Q: What does r²SCAN give for Gd2YMg3Rh2Pd [No. 38]?
A: The nearest-neighbour bond length d(Mg–Pd) is 2.70 Å, the nearest-neighbour bond length d(Mg–Rh) is 2.83 Å, the nearest-neighbour bond length d(Gd–Rh) is 2.99 Å and the nearest-neighbour bond length d(Y–Rh) is 3.00 Å.

Task: estimate the r²SCAN result for Ca2Cu4InSn3 intermetallic [No. 115].
Answer: nearest-neighbour bond length d(Cu–Sn) 2.53 Å, nearest-neighbour bond length d(Cu–In) 2.66 Å and nearest-neighbour bond length d(Ca–Sn) 3.32 Å